When V2MoMn in Pmma, orthorhombic is calculated with PBEsol, the DOS within ~0.4 eV of EF is 0.624 states/eV per atom, the arithmetic mean of the Voigt and Reuss shear moduli is 103.8 GPa, the Hill-averaged Young's modulus is 273.3 GPa, the polycrystalline Poisson's ratio ν (Hill average) is 0.317, the aggregate compressional wave velocity VP is 6.867 km/s and the polycrystalline transverse sound velocity is 3.553 km/s. When a Cu substitutional on Au (Cu_Au) (site 1 of 4) in Au4In3Sn3 in P3m1, trigonal (1 out of 12) is calculated with PBEsol, the DOS within ~0.4 eV of EF is 0.356 states/eV per atom. When a N substitutional on S (N_S) (next to 2 Mn and 1 Ni) in MnNiS4 in Imma, orthorhombic (x_N = 12.5%) is calculated with BEEF-vdW (remark: not the ground state), the DOS within ~0.4 eV of EF is 0.386 states/eV per atom, the near-EF spin polarization is -2.78 %, the net spin magnetic moment per cell is 4.516 μB and the largest atomic spin magnetic moment is 2.550 μB. We ran HSE06 on a Zn substitutional on Si (Zn_Si) in Hf3Si2 in P4/mbm, tetragonal (1 out of 12) and found that its DOS within ~0.4 eV of EF is 0.534 states/eV per atom. We ran r²SCAN+D3(BJ) on Ca4MgAg in P4/mmm, tetragonal and found that its DOS within ~0.4 eV of EF is 0.831 states/eV per atom. We ran rVV10 on a neutral Pt-on-Se antisite (Pt_Se) (site 1 of 4) in Pt4SSe4Te3 in Pm, monoclinic (24-atom simulation cell) and found that its DOS within ~0.4 eV of EF is 0.325 states/eV per atom. When a Ca substitutional on Sr (Ca_Sr) (site 1 of 2) in Sr8Sb5Te in I-4, tetragonal (1 out of 16) is calculated with HISS, the DOS within ~0.4 eV of EF is 0.488 states/eV per atom. When a W substitutional on Hf (W_Hf) (3-fold site) in Hf8CN4 in R-3m, rhombohedral (1 out of 32) is calculated with r2SCAN, the DOS within ~0.4 eV of EF is 0.420 states/eV per atom. When a Ba substitutional on Sr (Ba_Sr) in Sr4SbAs in P4/mmm, tetragonal (1 out of 16) is calculated with WC, the DOS within ~0.4 eV of EF is 1.002 states/eV per atom. We ran HSEsol on a Zr substitutional on Al (Zr_Al) (site 1 of 2) in D022 vanadium trialuminide (1 out of 27) (remark: doubtful: the average over energy may be far from the value at the Fermi level itself, and can even change the other way) and found that its DOS within ~0.4 eV of EF is 0.156 states/eV per atom. We ran PBEsol on a neutral Ga-on-Rh antisite (5-fold site) in Sr2Rh3CuGa4 in P-4m2 (30-atom cell) and found that its DOS within ~0.4 eV of EF is 0.524 states/eV per atom. When a Pd substitutional on Co (Pd_Co) (site 1 of 5) in FeCo4 in P-6m2, hexagonal (x_Pd = 4.17%) is calculated with optPBE-vdW, the DOS within ~0.4 eV of EF is 1.311 states/eV per atom, the near-EF spin polarization is -22.73 %, the net spin magnetic moment per cell is 48.51 μB and the largest atomic spin magnetic moment is 2.183 μB. We ran HISS on a neutral Ni-on-Ag antisite (Ni_Ag) (site 7 of 8) in NiAg8In5 in Pm, monoclinic (28-atom simulation cell) and found that its DOS within ~0.4 eV of EF is 0.279 states/eV per atom. We ran HSE06 on a Sb substitutional on Nb (Sb_Nb) in Rb2NbCl6 in Fm-3m, cubic (1 out of 4) (remark: doubtful: the average over energy may be far from the value at the Fermi level itself, and can even change the other way) and found that its DOS within ~0.4 eV of EF is 0.547 states/eV per atom. We ran SCAN+rVV10 on Cu2BiF8 in C2/m and found that its DOS within ~0.4 eV of EF is 0.174 states/eV per atom, its near-EF spin polarization is -42.82 % and its largest atomic spin magnetic moment is 0.984 μB. We ran optB88-vdW on Cu substituting for Ru in hcp Ru in P63/mmc (under +1.6% of biaxial strain in the (0001) plane, 2.78% Cu) and found that its DOS within ~0.4 eV of EF is 0.837 states/eV per atom.